DFT results

1. Rb₂Zn₃PdF₁₂ (No. 166): r2SCAN meta-GGA energy above hull 50 meV/atom, cohesive energy 3.56 eV/atom, density 4.13 g/cm³
2. Ba₂RuPdGa₆ (No. 166): r2SCAN meta-GGA resistivity times mean free path along worst axis 32.9 ×10⁻¹⁶ Ω m²
3. C₂₁H₁₈Si (No. 2): r2SCAN+rVV10 shifted to the HSE06 gap refractive index at 589 nm (at 36° from b) 1.73, refractive index at 589 nm (at 32° from a) 1.83, refractive index at 589 nm (at 37° from c) 1.95
4. Ba₄ZnIn₃ (No. 123): r2SCAN meta-GGA states at the Fermi level per eV per atom of its element (Ba 5d) 0.59, states at the Fermi level per eV per atom of its element (Zn 3d) 0.003, states at the Fermi level per eV per atom of its element (In 5s) 0.047, states at the Fermi level per eV per atom of its element (In 5p) 0.93
5. Ba₈Ag₂Ge (No. 8): r2SCAN meta-GGA resistivity times mean free path along worst axis 113 ×10⁻¹⁶ Ω m², spin polarisation of current -1 %
6. Fe(NH3)2C2O4 (C2/c): r2SCAN+U+rVV10 computed band gap 2.0 eV
7. NaCuCrSe₃ (No. 11): r2SCAN meta-GGA mean Bader basin volume (Na) 10.0 Å³, mean Bader basin volume (Cu) 12.6 Å³, mean Bader basin volume (Cr) 10.6 Å³, mean Bader basin volume (Se) 30.6 Å³
8. RbYGeS₃ (No. 11): r2SCAN with spin–orbit coupling valence spin splitting 0.00 meV, valence spin splitting coefficient α 0.00 eV Å, conduction spin splitting 0.00 meV, conduction spin splitting coefficient α 0.00 eV Å
9. NbMoRhIr (No. 47): r2SCAN meta-GGA nearest neighbours (Mo–Ir) 2.77 Å, nearest neighbours (Nb–Rh) 2.77 Å
10. SrNi₂Al₃ (No. 63): r2SCAN meta-GGA elastic constant (C11) 125 GPa, elastic constant (C12) 78.4 GPa, elastic constant (C13) 37.7 GPa, elastic constant (C22) 156 GPa, elastic constant (C23) 55.5 GPa, elastic constant (C33) 206 GPa
11. Sr₂PdAu₃ (No. 25): r2SCAN meta-GGA shear modulus 17.9 GPa, Young's modulus 48.8 GPa, Poisson ratio 0.36, density 9.64 g/cm³, hydrostatic bulk modulus 52.2 GPa, universal anisotropy index 1.1
12. Ba2MnAu3Sb4 (P-4m2): r2SCAN+rVV10 states at Fermi level with spin-orbit coupling 0.15 per eV per atom